Computed values

Formula  Case  Method  Remark  Result
gaseous CoCl2(tmeda)⁺  quintet, cation of: dichloro(tetramethylethylenediamine)cobalt  ωB97M-V//ωB97X-D3(BJ)  -  electronic energy of the triplet relative to the quintet 0.36 eV
amorphous In-Ga-Zn oxide (In:Ga:Zn = 1:3:2)  O atom (bonded to 2 Ga and 1 Zn at 1.84 to 2.03 Å), defect-free, quenched sample 5  LAK on r2SCAN geometries  such values missed their lab check; a learned potential made the glass  quadrupole coupling C_Q of ¹⁷O 3.61 MHz
gas-phase ion-pair formation e⁻ + SbHMe2 → SbHMe⁺ + CH3⁻ + e⁻  -  r2SCAN-D4//ωB97X-D3(BJ)  not checked against measurements  thermochemical threshold energy at 0 K 10.54 eV
β-silicon nitride  N-site O, charge -2, spin 1/2, on the N site with 3 Si at a mean 1.74 Å, about C1 symmetry, nucleus: Si with 1 O at 1.68 Å and 3 N at 1.79 to 1.83 Å, 2.92 Å from the atom with the most spin  r2SCAN on HSE06 geometries  this charge is never the stable one  net spin on the atom (in its Voronoi cell) 0.173 electrons
the gas-phase dissociative ionization e⁻ + SiCl2(C2H4) → SiCl(C2H4) + Cl⁺ + 2 e⁻  -  PBE0-D3(BJ)//ωB97X-D3(BJ)  not checked against measurements  thermochemical threshold energy at 0 K 17.49 eV
the gas-phase dissociation RhMe → Rh + CH3  -  B2GP-PLYP-D3(BJ)//ωB97X-D3(BJ)  not checked against measurements; a ground state's spin is unsure; an atom's spin-orbit lowering may be too small  bond dissociation energy at 0 K 2.32 eV
amorphous HfO2 with 6.7 OH/nm²  reaction Hf(NMe2)4 → HfC8H24N4(H)* (in which the surface's O-H bond parts, with what it took from the surface in brackets; Hf(NMe2)4 = tetrakis(dimethylamido)hafnium) at a full inhibitor layer of methanesulfonic acid (bound by MeSO3H + OH* → CH3SO3* + H2O; 4.2 per nm²), A = 1.19 nm² per cell  HSE06-D3(BJ)//r2SCAN+rVV10  not checked against measurements; one patch of a glass that a learned potential made; other bonds change too  transition-state energy (relative to the separated reactants) 0.77 eV; activation barrier (from the adsorbed state) 1.71 eV; shift of the transition-state energy by the inhibitor (inhibited less uninhibited surface, each at its best site) 3.24 eV
the third transition state in the aqueous cleavage of the Si-O bond of Si(OH)3-OAl(OH)2(H2O) (a cluster model of a silicate of Al) by water  3 further explicit waters, in pure water, associative path; at this point: Si-O breaks  ωB97M-V/SMD//B3LYP-D4  -  Si-O Wiberg bond order (bond to the leaving group) 0.21; intrinsic atomic orbital charge on the central Si 1.91 e; intrinsic atomic orbital charge on the leaving O -0.90 e
the product complex of the gas-phase ligand exchange BBr3 + AlH(CH3)2 → BHBr2 + Al(CH3)2Br  singlet  PBE0-D3(BJ)//ωB97X-D3(BJ)  not checked against measurements  enthalpy at 298 K relative to the separated reactants -168.8 kJ/mol
CH3NC(CH3)NCH2 adsorbed on RhAl(110) exposing both Al and Rh atoms  -  rev-vdW-DF2  -  shortest bond from adsorbate C to surface Rh 2.16 Å; shortest bond from adsorbate N to surface Al 1.99 Å; shortest bond from adsorbate N to surface Rh 2.22 Å; longest C-N bond length within the adsorbate 1.47 Å; C-C bond length within the adsorbate 1.50 Å
isolated Lu⁰–Os⁰ atom pair  energy: CM frame, scattering: classical, potential: repulsive part, state: lowest found  scalar-relativistic LDA  not checked against measurements  momentum-transfer cross section (at 100 eV) 4.87 Å²; momentum-transfer cross section (at 300 eV) 3.39 Å²; momentum-transfer cross section (at 1000 eV) 2.09 Å²; momentum-transfer cross section (at 3000 eV) 1.25 Å²
surface step SiH(ads) → H(ads) + Si(ads) on Mo3Si(110) with Si termination  -  rev-vdW-DF2  -  Si-H distance in the transition state (breaking bond) 1.86 Å; magnitude of the transition state's imaginary frequency (rigid slab) 172 cm-1; net Bader charge on the adsorbate in the transition state -0.23 e; zero-point correction to the forward barrier -0.06 eV
N2H4 adsorbed on W(110), with half a layer of O in threefold hollows (2×1)  coverage 0.88 per nm², intact  r2SCAN+rVV10  -  shortest bond from adsorbate N to surface W 2.29 Å; largest change in N-N bond length on adsorption 0.029 Å; largest change in N-H bond length on adsorption 0.011 Å
the gas-phase reaction Si(OMe)3(OiPr) → SiH(OMe)3 + Me2CO  -  PBE0-D3(BJ)  not checked against measurements  activation enthalpy at 298 K (one step) 280.4 kJ/mol; activation entropy at 298 K and 1 bar (one step) -18 J/(mol K)
AlH adsorbed on Al-terminated RuAl(100)  -  rev-vdW-DF2  this method missed its lab check  formation energy (against Al(s) and H2(g)) 0.22 eV
a single Rh adatom on Cu(100)  -  transition-state theory on RPBE with r2SCAN+rVV10's prefactor  the same calculation in r2SCAN+rVV10 missed its lab check on barriers; the prefactor is assumed, and may be tenfold off  rate per path of exchange with a surface atom (25 °C) 9.2 s⁻¹; rate per path of exchange with a surface atom (100 °C) 2000 s⁻¹; rate per path of exchange with a surface atom (250 °C) 940000 s⁻¹; rate per path of exchange with a surface atom (400 °C) 2.8e+07 s⁻¹
Rh(CH2CHCH2)(CO)* → Rh(CO)* + CH2CHCH2* on Si-terminated RhSi(011) (MnP-type, b < a < c)  -  harmonic transition-state theory on optB88-vdW//rev-vdW-DF2  the same calculation in rev-vdW-DF2 missed its lab check on barriers; only an estimate, as no saddle converged  log10 of the forward rate constant in s⁻¹ (200 °C) 8.0; log10 of the forward rate constant in s⁻¹ (300 °C) 8.9; log10 of the forward rate constant in s⁻¹ (400 °C) 9.5; log10 of the backward rate constant in s⁻¹ (300 °C, per site at unit coverages) 11.5
fivefold-coordinated site on the α-AlF3 (01-12) surface  ligand transfer F* + SiCl4 → Cl* + SiFCl3, which hands Cl to a top Al atom (originally bonded to 5 F), surface area of 1.92 nm² per cell  RPBE//r2SCAN+rVV10  not checked against measurements  adsorption energy before reaction (negative if bound) 0.39 eV; reaction energy (from the separated reactants to the adsorbed products, before desorption) 0.95 eV
HfCl4(ads) on bare monoclinic-phase ZrO2(001)  coverage 0.93 × 10¹⁴ cm⁻², molecular state  HSE06-D3//r2SCAN+rVV10  not checked against measurements; partly dissociated, with a bond stretched by over 18%; the surface is metastable, as it has a lower form; a bond of the surface opens  adsorption energy (negative if bound) -4.67 eV
gaseous Zr(NEtMe)3  name: tris(ethylmethylamido)zirconium  B2GP-PLYP-D3(BJ)//ωB97X-D3(BJ)  not checked against measurements  vertical ionization energy 5.04 eV; adiabatic ionization energy (the cation is rearranged) 4.62 eV
layered hexagonal (held flat) AlN with In on 16.7% of the cation sites  clamped to the wurtzite phase's (0001) plane at +1% biaxial strain, one quasi-random Al40In8N48 cell  PBEsol  not checked against measurements  energy relative to the wurtzite film 402.7 meV per formula unit
H_i in amorphous InGaZnO4 with a low mass density of 5.24 g/cm³  independent structural model 2 with 168 atoms  HSE06 + transition-state theory with r2SCAN prefactors  a learned potential made the glass; the activation energy is too high, to judge by measurements  log10 of the defect's diffusivity in cm²/s (at 100 °C, Fermi level at the conduction band minimum, with trapping at charge -1) -16.0; log10 of the defect's diffusivity in cm²/s (at 200 °C, Fermi level at the conduction band minimum, with trapping at charge -1) -13.2; log10 of the defect's diffusivity in cm²/s (at 300 °C, Fermi level at the conduction band minimum, with trapping at charge -1) -11.3; log10 of the defect's diffusivity in cm²/s (at 400 °C, Fermi level at the conduction band minimum, with trapping at charge -1) -10.0
[TiF2(H2O)4]⁺ in aqueous solution  octahedral, S = 1/2  B3LYP-D4/C-PCM with no outer waters  -  O-H bond length of the most positive H 0.972 Å; zero-point energy 265.5 kJ/mol; coordination number of Ti 6
tetragonal (P42/nmc) HfO2 with Mg on 3.12% of the cation sites and compensating vacancies on 1.56% of the O sites  clamped to the polar phase's (001) plane at -2% biaxial strain, in its own lowest orientation, one quasi-random Hf31MgO63 cell  LDA  the same calculation in r2SCAN+rVV10 missed its lab check; the cell is held, and may deform if free; functionals disagree widely  mean static permittivity (at fixed strain) 47.9; static permittivity normal to the film (at fixed strain, with its fourfold axis along the film's normal) 19.0; lowest principal static permittivity (at fixed strain) 18.9; middle principal static permittivity (at fixed strain) 52.3; highest principal static permittivity (at fixed strain) 72.5